Calculated properties

| compound | space group | system | theory | remark | result | measured |
|---|---|---|---|---|---|---|
| polar o-Hf0.5Zr0.5O2 with 6.25% of the cations replaced by Al and 1.56% of the O sites left vacant as compensation | - | (111) film at -1% biaxial strain, one quasi-random Hf15Zr15Al2O63 cell, lowest unconstrained path found for polarization reversal in 32 formula units | r²SCAN+rVV10 | not checked against measurements | energy barrier for polarization reversal 21.9 meV per formula unit | - |
| SrCu2Si2 | I4/mmm | - | r2SCAN meta-GGA | - | cell length a 4.1745 Å; cell length c 9.8923 Å | a = 4.2, c = 10 Å (ThCr2Si2 type) |
| Ru | P63/mmc | free-standing 0.27 nm thick (11-20) film, 2 atomic layers, 300 K, current along [1-100] | RPBE on rescaled r²SCAN geometries | not checked against measurements; functionals differ widely on its moments | ballistic electrical conductance per unit width with a rigid -0.2 eV shift of the Fermi level 4.80 G₀/nm; ballistic electrical conductance per unit width with a rigid -0.1 eV shift of the Fermi level 4.79 G₀/nm; ballistic electrical conductance per unit width with a rigid +0.1 eV shift of the Fermi level 3.56 G₀/nm; ballistic electrical conductance per unit width with a rigid +0.2 eV shift of the Fermi level 3.34 G₀/nm | - |
| monoclinic ZrO2 | P21/c | Al_Zr center, in its lowest form at each charge | r2SCAN meta-GGA | not checked against measurements | relaxation volume in charge state -1 with the Fermi level at the valence band maximum -3.6 Å^3; trace of the relaxation volume tensor for q = -1, EF at the CBM -3.7 Å^3; dΔE_f/dε for (001) in-plane biaxial strain (positive in tension), q = -1, εF = 0 at the VBM 149 meV/%; dE^f/dε under [100] uniaxial tension, charge state -1, EF = EV -12 meV/% | - |
| F-43m InAs with [Se_As] = 1.1×10²¹ cm⁻³ (6.25% of As sites) | - | periodic array of neutral dopants, at the undoped r2SCAN+rVV10 lattice, no spin-orbit coupling | HSE06 on r²SCAN geometries | not checked against measurements; the sampled k-points may miss some valleys | EF − E_CBM of the pure host at equal electron concentration with a homogeneous compensating background charge 1.519 eV | - |
| an isolated pair of neutral C and Ru atoms | - | lowest electronic state found, the interaction energy over the bare nuclei's repulsion | scalar-relativistic r²SCAN | not checked against measurements | screening function χ at an internuclear separation of 0.15 Å 0.344; screening function χ at an internuclear separation of 0.2 Å 0.270; screening function χ at an internuclear separation of 0.25 Å 0.215; screening function χ at an internuclear separation of 0.3 Å 0.169; screening function χ at an internuclear separation of 0.35 Å 0.134; screening function χ at an internuclear separation of 0.4 Å 0.107 | - |
| polar o-ZrO2 with 12.5% of the cations replaced by Tm and 3.12% of the O sites left vacant as compensation | - | stress-free, one quasi-random Zr28Tm4O62 cell | DFT (PBEsol) | not checked against measurements | ε∞ (mean) 5.32 | - |
| amorphous In-Ga-O with In:Ga = 2:1 | - | O atom (of a hydroxyl; neighbours Ga at 1.98 Å (which has 3 O), In at 2.28 Å (5 O), In at 2.30 Å (6 O); H at 1.009 Å; 1.01 Å from the defect) at interstitial H (charge -1; as a hydroxyl; nearest metals Ga at 2.4 Å, In at 2.7 Å, In at 2.8 Å, In at 2.8 Å and In at 3.2 Å) | r²SCAN ΔSCF | a learned potential made the glass; it may ionize in a larger cell; metals trap two of the electrons, and in HSE06 such forms are almost never as stable as charge +1; without the cell's charged background, about 0.2 eV higher per unit of positive charge | ΔBE(O 1s) relative to the O mean in the defect-free film 1.26 eV | - |
| solid In(C7H13N2)(Me)2 (C7H13N2 has SMILES CN=C(C)C=C(C)[N-]C) | - | molecular crystal, space group P21212, hypothetical packing copied from the Al analogue | rev-vdW-DF2 | this method missed its lab check on differences between like compounds; melting and decomposition are ignored; this method overstates metal-organics' vapor pressures, on average over tenfold; the real compound may be bridged, and far less volatile; a very soft mode may overstate the entropy and pressure; this functional's sublimation energies depend on the pseudopotentials | log10(p_vap/Pa) at 25 °C 0.0; log10(p_vap/Pa) at 75 °C 2.3; log10(p_vap/Pa) at 125 °C 4.1; temperature giving 1 Torr saturation vapor pressure over the solid 343 K | - |
| the aqueous conversion of [FeCl(OH)(H2O)4] (octahedral, quintet) to [FeCl(OH)(H2O)2] (tetrahedral, quintet) | - | balanced by liquid water | PBE0-D3(BJ)/SMD//B3LYP-D4 with no outer waters | not checked against measurements | standard free energy change ΔG° at 25 °C -17.5 kJ/mol | - |
| vapor-phase elimination of atomic Cl from V(CF3)Cl3 to give V(CF3)Cl2 | - | - | PBE0-D3(BJ)//ωB97X-D3(BJ) | not checked against measurements | energy required to break the bond at T = 0 K 3.27 eV | - |
| 6-atom Zn cluster on the bare α-Al2O3(0001) surface | - | lowest form found, unreacted with the surface | HSE06+D3(BJ)//r²SCAN+rVV10 | the same calculation in r2SCAN+rVV10 missed its lab check; the program warned about an electronic state; the flat form isn't level | energy per atom to break the cluster up completely into isolated adatoms on the surface 0.65 eV | - |
| an In dangling bond (backed by two P and one O) with added H near the interface of Al2O3 on In-terminated InP(001) | - | 0.4 Å into the InP from interface 1, the upper cation-terminated (001) face of InP against Al2O3 | HSE06 hybrid DFT | one site in one model; a lower structure may be missing; not checked against measurements | binding energy (positive if bound) relative to interstitial H 9.1 Å into the InP (Fermi level at the CBM of InP) 1.88 eV | - |
| Al | Fm-3m | unsupported (111) film with a thickness of 0.69 nm, made, 3 atomic layers, with 7.3 F atoms/nm² adsorbed in an ordered layer on the top face | PBEsol on rescaled r²SCAN geometries | not checked against measurements; partly reconstructed from the ideal cut | E_ads per F atom (vs. ½ F2, negative = exothermic, ZPE excluded) -4.09 eV | - |
| the gas-phase dissociative electron attachment e⁻ + BMeBr2 → BMeBr⁻ + Br | - | - | r²SCAN-D4//ωB97X-D3(BJ) | not checked against measurements | thermochemical threshold Eth(0 K) 3.74 eV | - |
| hexafluorobutadiene adsorbed on Si(111), with one CH3 on each top Si atom | - | coverage 0.87 per nm², intact | rev-vdW-DF2//r²SCAN+rVV10 | not checked against measurements | E_slab+ads − E_slab − E_ads,free -0.29 eV | - |